| crystal | symmetry | case | functional | remark | result |
|---|---|---|---|---|---|
| Cu3AsS4 | #121 | - | optB88-vdW | - | density of states within about 0.4 eV of the Fermi level 0.264 states/eV per atom |
| FeNi2B2 | C2/m | - | MS0 | - | calculated band gap 0.00 eV |
| Ti3InS6 | #148 | - | DFT-HSE06 | doubtful: it includes the strain energy of another functional's geometry | formation energy -1.35 eV per atom |
| La3Pd2Ni7 | #12 | Co at the Pd position, substituted fraction x = 1/6 | DFT-r2SCAN | - | lattice constant a 8.822 Å; lattice constant b 5.092 Å; lattice constant c 8.965 Å; mean distance from the doped site to its 12 nearest neighbours 2.746 Å; change in volume per atom -0.500 % |